According to r2SCAN+rVV10, initially clean Cu(110) after adsorption of 5.6 I atoms per nm² (surface area of 0.72 nm² per cell) (remark: from a provisional projection) has a mean ICOHP per I-Cu bond, added I with 5 Cu neighbors of -0.70 eV and an ICOBI-derived mean bond order of I–Cu bonds formed by added I having 5 Cu in the first coordination shell of 0.12.